Computed values

DFT-r2SCAN run on HfTi2Ge [Cmcm] finished: shear modulus μ = 73 GPa, Young's modulus = 185 GPa
DFT-r2SCAN run on LuZnGaO4 [C2/m] finished: shear modulus μ = 66 GPa, Young's modulus = 175 GPa
DFT-r2SCAN run on Bi2ZnB2O7 [Pba2] finished: shear modulus μ = 49 GPa, Young's modulus = 127 GPa
r²SCAN+U run on Cu2MgV2O8 [P-1] finished: shear modulus μ = 31 GPa, Young's modulus = 81 GPa
r²SCAN+U run on Ni2V2O7 (nickel pyrovanadate) [C2/m] finished: shear modulus μ = 49 GPa, Young's modulus = 132 GPa
r²SCAN+rVV10 run on SrTiGeO5 [P2_1/c] finished: shear modulus μ = 37 GPa, Young's modulus = 100 GPa
r²SCAN+rVV10 run on HgCdOSe [Pca2_1] finished: shear modulus μ = 13 GPa, Young's modulus = 36 GPa
DFT-r2SCAN run on Sc4NiTe [Pnma] finished: shear modulus μ = 36 GPa, Young's modulus = 92 GPa
r²SCAN+rVV10 run on fluorite calcium fluoride finished: shear modulus μ = 45 GPa, Young's modulus = 117 GPa; vs measured: shear modulus = 42.8 GPa (295.5 K, Hill average of single-crystal constants), Young's modulus = 98.6 GPa
DFT-r2SCAN run on NbNi2B2 [Pmmn] finished: shear modulus μ = 126 GPa, Young's modulus = 321 GPa
r²SCAN+rVV10 run on Rb2Pb2Te3 [Pnma] finished: shear modulus μ = 10 GPa, Young's modulus = 25 GPa
DFT-r2SCAN run on BaMg3Ga [P2_1/m] finished: shear modulus μ = 19 GPa, Young's modulus = 46 GPa
DFT-r2SCAN run on Sc3SbSe2 [Immm] finished: shear modulus μ = 46 GPa, Young's modulus = 116 GPa
DFT-r2SCAN run on HgGaSbTe [Pmn21] finished: shear modulus μ = 21 GPa, Young's modulus = 54 GPa
DFT-r2SCAN run on Fe4Zn [Fmmm] finished: shear modulus μ = 62 GPa, Young's modulus = 164 GPa
DFT-r2SCAN run on Ta3Cd2N [P4_132] finished: shear modulus μ = 113 GPa, Young's modulus = 286 GPa
r²SCAN+rVV10 run on Sr8Bi5As [I-4] finished: shear modulus μ = 16 GPa, Young's modulus = 41 GPa
DFT-r2SCAN run on Mn2Ir [Cmmm] finished: shear modulus μ = 110 GPa, Young's modulus = 271 GPa
DFT-PBEsol run on cubic Laves phase CaPt2 finished: shear modulus μ = 68 GPa, Young's modulus = 178 GPa
r²SCAN+rVV10 run on NaLiGa2Si4O12 [C2] finished: shear modulus μ = 74 GPa, Young's modulus = 186 GPa
DFT-r2SCAN run on CrPd23Sb12Te12 [R3] finished: shear modulus μ = 28 GPa, Young's modulus = 78 GPa
r²SCAN+rVV10 run on Ba4BiS2 [Cmcm] finished: shear modulus μ = 17 GPa, Young's modulus = 44 GPa
r²SCAN+rVV10 run on AgSbTe [C2/m] finished: shear modulus μ = 10 GPa, Young's modulus = 26 GPa
DFT-r2SCAN run on ErInO3 [P63cm] finished: shear modulus μ = 66 GPa, Young's modulus = 175 GPa